Calculated properties

crystal, space group, system, theory, mean distance from B to 2 O neighbours (for the defect's B) [Å]
alpha-quartz SiO₂, No. 154, "B_Si–S_O center, C1-symmetric defect with net charge +2", HSE06 at r2SCAN's lattice, 1.329